Calculated properties

wurtzite GaN (P63mc), In on Ga's site next to interstitial H, charge -1, Cs symmetry, local vibrational mode: the highest of 3, mainly a stretch of In-H by RPBE at r²SCAN's lattice => harmonic frequency calculated in the 72-atom host supercell with one k-point 1475 cm⁻¹
Ge diffusion along the Σ9 (221)[1-10] symmetric tilt grain boundary in fcc Cu by r2SCAN (remark: this method missed its lab check) => relative energy of substitutional Ge, referenced to the most stable Ge state there 0.00 eV, energy of the Ge–vacancy complex on Cu sites above the most stable Ge configuration there 0.55 eV, interstitial or interstitialcy Ge defect energy, with the most stable Ge state there as zero 0.95 eV
the reaction AlH3* + CuCl* → AlH3Cl* + Cu* on Al-terminated θ-CuAl2(001) by harmonic transition-state theory on rev-vdW-DF2 (remark: this method missed its lab check on barriers; the saddle is only one stage's, and another may be higher; DFT didn't follow the whole path) => log10 of the forward rate constant in s⁻¹ at 200 °C, per site at unit coverages 9.0, log10 of the forward rate constant in s⁻¹ at 300 °C, per site at unit coverages 9.8, log10 of the forward rate constant in s⁻¹ at 400 °C, per site at unit coverages 10.3
wurtzite Al0.75Sc0.25N with Mg on 12.5% of the cation sites and compensating vacancies on 4.17% of the N sites, unstressed single-domain crystal, disorder represented by a single Al30Sc12Mg6N46 quasirandom cell by r²SCAN+rVV10 => piezoelectric tensor component e33 at fixed internal coordinates -0.36 C/m2, e33 (internal-strain contribution) 2.89 C/m2, clamped-ion elastic constant C33 343 GPa
surface dissociation step CH3CH* + * → CH2CH* + H* on Al/Ir-terminated IrAl(110) by harmonic transition-state theory on rev-vdW-DF2 (remark: this method missed its lab check on barriers) => 200 °C forward rate constant, log10(k/s⁻¹) 7.9, 300 °C forward rate constant, log10(k/s⁻¹) 8.7, 400 °C forward rate constant, log10(k/s⁻¹) 9.3, log10(k_rev/s⁻¹) at 300 °C, per site at unit coverages 3.6
gas-phase reaction Al(C2H5)2(MeCp) → AlH(C2H5)(MeCp) + C2H4 by optB88-vdW//PBE0-D3(BJ) (remark: the same calculation in ωB97M-V missed its lab check on main-group barriers) => activation enthalpy at 298 K (one step) 130.5 kJ mol⁻¹
a-In–Ga–Zn–O with cation ratio In:Ga:Zn = 1:3:2, In atom (bonded to 6 O; 2.70 Å from the defect) at an O vacancy holding two H (charge +2; as one H on metal and a hydroxyl; the missing O was bonded to 2 Ga and 1 Zn; nearest metals Ga at 1.7 Å, Zn at 1.9 Å, Ga at 2.5 Å, Ga at 3.1 Å and In at 3.5 Å) by HSE06 on r²SCAN geometries (remark: such values missed their lab check, which had only other elements; a learned potential made the glass) => ¹¹⁵In quadrupolar coupling constant C_Q 282 MHz
gas-phase reaction e + SCl2 → SCl + Cl⁺ + 2e by ωB97M-V//ωB97X-D3(BJ) (remark: not checked against measurements) => thermochemical onset at 0 K 15.61 eV